First-principles data

Q: What does HSE06 hybrid DFT give for Bi4MgO9 [P2/c]?
A: The calculated band gap is 2.38 eV.

Task: estimate the r2SCAN meta-GGA result for the Cu2HgSeSiTe3(001) surface [Cm] (remark: may be polar).
Answer: surface formation energy 0.69 J m⁻²

Q: What does r2SCAN meta-GGA give for ordered In0.5Ga1.5O3 [Cm]?
A: The ΔHf is -1.99 eV per atom.

Task: estimate the r²SCAN+rVV10 result for AlBi3S6 [P21/m].
Answer: ΔHf -0.57 eV per atom